Calculated properties

Within binary-encounter-Bethe (BEB) theory on G0W0 levels//ωB97X-D3(BJ), gaseous CoCp(vtms) (name: (cyclopentadienyl)(vinyltrimethylsilane)cobalt) (remark: not checked against measurements) is found to have an electron-impact ionization rate coefficient (Maxwellian electrons, kT = 2 eV) of 1.3e-15 m³/s, an electron-impact ionization rate coefficient (Maxwellian electrons, kT = 3 eV) of 8.6e-15 m³/s, an electron-impact ionization rate coefficient (Maxwellian electrons, kT = 5 eV) of 4.9e-14 m³/s and an electron-impact ionization rate coefficient (Maxwellian electrons, kT = 10 eV) of 2.4e-13 m³/s. gaseous VH2 (name: vanadium dihydride) was studied in binary-encounter-Bethe (BEB) theory on Hartree-Fock orbitals with an ωB97M-V threshold (remark: not checked against measurements; its ionization threshold is unsure), where its electron-impact ionization rate coefficient (Maxwellian electrons, kT = 2 eV) equals 3.5e-16 m³/s, its electron-impact ionization rate coefficient (Maxwellian electrons, kT = 3 eV) equals 2.3e-15 m³/s, its electron-impact ionization rate coefficient (Maxwellian electrons, kT = 5 eV) equals 1.2e-14 m³/s and its electron-impact ionization rate coefficient (Maxwellian electrons, kT = 10 eV) equals 5e-14 m³/s. gaseous OsBr2 (name: osmium dibromide) was studied in binary-encounter-Bethe (BEB) theory on G0W0 levels//ωB97X-D3(BJ) (remark: not checked against measurements), where its electron-impact ionization rate coefficient (Maxwellian electrons, kT = 2 eV) equals 5.4e-16 m³/s, its electron-impact ionization rate coefficient (Maxwellian electrons, kT = 3 eV) equals 4.2e-15 m³/s, its electron-impact ionization rate coefficient (Maxwellian electrons, kT = 5 eV) equals 2.5e-14 m³/s and its electron-impact ionization rate coefficient (Maxwellian electrons, kT = 10 eV) equals 1.2e-13 m³/s. gaseous Rh(C2H4)(CO) (name: carbonyl(ethylene)rhodium) was studied in binary-encounter-Bethe (BEB) theory on Hartree-Fock orbitals with an ωB97M-V threshold (remark: not checked against measurements), where its electron-impact ionization rate coefficient (Maxwellian electrons, kT = 2 eV) equals 6e-16 m³/s and its electron-impact ionization rate coefficient (Maxwellian electrons, kT = 3 eV) equals 3.8e-15 m³/s.